First-principles data

PdCuF6 (space group R-3), Au substituting for Cu, 1 out of 4; r2SCAN meta-GGA; maximum spin magnetic moment on a single atom 0.841 μ_B
HfZr3N2 (space group Amm2), (010)-oriented surface, 11.4 Å thick; r2SCAN meta-GGA; surface energy σ 2.22 J m-2
scheelite ZrGeO4, Er substituting for Zr, 1 out of 4; r2SCAN meta-GGA; total spin moment m_s of the cell 4 μ_B; maximum spin magnetic moment on a single atom 3.252 μ_B
RhZn7 (space group Fm-3m), Pt substituting for Rh, 1 in 4; r2SCAN meta-GGA; DOS near E_F (about ±0.4 eV) 0.284 states/eV per atom
Sr2FeRuO6 (space group Fm-3m); LDA+SOC (remark: doubtful: it includes the strain energy of another functional's geometry); excess enthalpy over a mechanical mixture of Pm-3m SrFeO3 and Pm-3m SrRuO3 28.58 meV atom⁻¹
ScPd4Ga2Al (space group R-3m), (10-10)-oriented surface, 5.1 Å thick; HSE06 hybrid DFT (remark: doubtful: it includes the strain energy of another functional's geometry); surface energy σ 1.28 J m-2
Fe4RhNi3 (space group Pmma), Co substituting for Ni (site 3 of 3), 1 in 12; r2SCAN meta-GGA; DOS near E_F (about ±0.4 eV) 0.776 states/eV per atom; spin polarisation near the Fermi level -57.76 %; total spin moment m_s of the cell 56.98 μ_B; maximum spin magnetic moment on a single atom 2.943 μ_B
Sc3AsTe (space group P21/m); HSE06 hybrid DFT; DOS near E_F (about ±0.4 eV) 0.539 states/eV per atom
TaW6 (space group I4/mmm), (101) surface, 9.4 Å film; r²SCAN-L; work function 4.05 eV
Al5PAs2Sb2 (space group R3m), neutral Al vacancy (site 1 of 5), 40-atom cell, from the pure elements; r²SCAN+D3(BJ) (remark: doubtful); E_f 3.47 eV
TiPdP (space group Pnma), (001) surface, 10.9 Å film; DFT (PBEsol); work function 3.92 eV
Pd13Ni2 (space group P-1), (100)-oriented surface, 9.3 Å thick; HISS; work function 4.69 eV
Ru4Rh (space group P-3m1), Au substituting for Ru (site 4 of 4), x_Au = 12.5%; HSE06 hybrid DFT; DOS near E_F (about ±0.4 eV) 0.688 states/eV per atom
Hf3Cu5 (space group P4/mmm); MACE-MPA-0 (machine-learned potential); cell volume per atom 15.6 A^3/atom
Ta2AlC (space group R3m), (11-20)-oriented surface, 9.2 Å thick; HSE06 hybrid DFT; calculated electronic band gap 0.00 eV [observed: bulk Ta2AlC (211 MAX phase, P63/mmc): band gap 0 eV (a metal, no gap)]
Zr2NbCo4Ge4 (space group Imm2); r2SCAN meta-GGA; E_form -0.50 eV per atom